First-principles data

Task: estimate the r2SCAN result for AgIO<sub>4</sub> in I4<sub>1</sub>/a.
Answer: electric field gradient (EFG) V<sub>zz</sub> at silver nuclei 0.111 ×10²¹ V/m², asymmetry parameter η of the Ag EFG tensor 0.00, electric field gradient (EFG) V<sub>zz</sub> at iodine nuclei 0.46 ×10²¹ V/m², asymmetry parameter η of the I EFG tensor 0.00, I quadrupolar coupling magnitude 7.72 MHz and frequency of the uppermost I NQR line 2.32 MHz

Task: estimate the r2SCAN result for TiPd<sub>4</sub> in I4/m.
Answer: electric field gradient (EFG) V<sub>zz</sub> at titanium nuclei 0.28 ×10²¹ V/m², asymmetry parameter η of the Ti EFG tensor 0.00, Ti quadrupolar coupling magnitude 1.67 MHz, frequency of the uppermost Ti NQR line 0.357 MHz, electric field gradient (EFG) V<sub>zz</sub> at palladium nuclei -4.78 ×10²¹ V/m² and asymmetry parameter η of the Pd EFG tensor 0.64

Task: estimate the r2SCAN result for BaSrGa<sub>4</sub> in P6/mmm.
Answer: electric field gradient (EFG) V<sub>zz</sub> at barium nuclei -5.24 ×10²¹ V/m², asymmetry parameter η of the Ba EFG tensor 0.00, Ba quadrupolar coupling magnitude 29.9 MHz, frequency of the uppermost Ba NQR line 15.0 MHz, electric field gradient (EFG) V<sub>zz</sub> at strontium nuclei -0.89 ×10²¹ V/m² and asymmetry parameter η of the Sr EFG tensor 0.00

Q: What does r2SCAN give for La<sub>4</sub>AuAl in P2<sub>1</sub>/m?
A: The electric field gradient (EFG) V<sub>zz</sub> at aluminum nuclei is -0.51 ×10²¹ V/m², the asymmetry parameter η of the Al EFG tensor is 0.97, the Al quadrupolar coupling magnitude is 1.81 MHz and the frequency of the uppermost Al NQR line is 0.482 MHz.

Q: What does r2SCAN give for Y<sub>2</sub>AgIn<sub>2</sub> in P4/mbm?
A: The electric field gradient (EFG) V<sub>zz</sub> at yttrium nuclei is -5.51 ×10²¹ V/m², the asymmetry parameter η of the Y EFG tensor is 0.57, the electric field gradient (EFG) V<sub>zz</sub> at silver nuclei is 3.22 ×10²¹ V/m², the asymmetry parameter η of the Ag EFG tensor is 0.00, the electric field gradient (EFG) V<sub>zz</sub> at indium nuclei is -14.4 ×10²¹ V/m² and the asymmetry parameter η of the In EFG tensor is 0.17.

Task: estimate the r²SCAN+rVV10 result for CuSe3I in R-3m.
Answer: electric field gradient (EFG) V<sub>zz</sub> at copper nuclei -1.74 ×10²¹ V/m², asymmetry parameter η of the Cu EFG tensor 0.64, Cu quadrupolar coupling magnitude 9.24 MHz, frequency of the uppermost Cu NQR line 4.93 MHz, electric field gradient (EFG) V<sub>zz</sub> at iodine nuclei -14.9 ×10²¹ V/m² and asymmetry parameter η of the I EFG tensor 0.66

Q: What does r2SCAN give for Tl2MnHf2S6 in C2/m?
A: The electric field gradient (EFG) V<sub>zz</sub> at hafnium nuclei is 1.45 ×10²¹ V/m², the asymmetry parameter η of the Hf EFG tensor is 0.71, the Hf quadrupolar coupling magnitude is 118 MHz and the frequency of the uppermost Hf NQR line is 23.9 MHz.

Q: What does r2SCAN give for Ta4FeGa in P4/mcc?
A: The electric field gradient (EFG) V<sub>zz</sub> at gallium nuclei is 5.19 ×10²¹ V/m², the asymmetry parameter η of the Ga EFG tensor is 0.00, the Ga quadrupolar coupling magnitude is 21.5 MHz and the frequency of the uppermost Ga NQR line is 10.7 MHz.

Task: estimate the r2SCAN result for CsEu(BH<sub>4</sub>)<sub>3</sub> in P2<sub>1</sub>2<sub>1</sub>2.
Answer: electric field gradient (EFG) V<sub>zz</sub> at cesium nuclei 2.80 ×10²¹ V/m², asymmetry parameter η of the Cs EFG tensor 0.60, Cs quadrupolar coupling magnitude 0.232 MHz, frequency of the uppermost Cs NQR line 0.048 MHz, electric field gradient (EFG) V<sub>zz</sub> at europium nuclei 2.34 ×10²¹ V/m² and asymmetry parameter η of the Eu EFG tensor 0.44

Task: estimate the r2SCAN result for Zr<sub>5</sub>Fe<sub>4</sub>Rh in P4/mmm.
Answer: electric field gradient (EFG) V<sub>zz</sub> at rhodium nuclei -4.11 ×10²¹ V/m² and asymmetry parameter η of the Rh EFG tensor 0.00

Q: What does r2SCAN give for La<sub>2</sub>GaGe in Amm2?
A: The electric field gradient (EFG) V<sub>zz</sub> at gallium nuclei is -5.81 ×10²¹ V/m², the asymmetry parameter η of the Ga EFG tensor is 0.89, the Ga quadrupolar coupling magnitude is 24.0 MHz, the frequency of the uppermost Ga NQR line is 13.5 MHz, the electric field gradient (EFG) V<sub>zz</sub> at germanium nuclei is -6.24 ×10²¹ V/m² and the asymmetry parameter η of the Ge EFG tensor is 0.67.

Task: estimate the r2SCAN result for NbFeNiRh in Pmmm.
Answer: electric field gradient (EFG) V<sub>zz</sub> at nickel nuclei -1.37 ×10²¹ V/m², asymmetry parameter η of the Ni EFG tensor 0.29, Ni quadrupolar coupling magnitude 5.38 MHz, frequency of the uppermost Ni NQR line 2.73 MHz, electric field gradient (EFG) V<sub>zz</sub> at rhodium nuclei -4.49 ×10²¹ V/m² and asymmetry parameter η of the Rh EFG tensor 0.56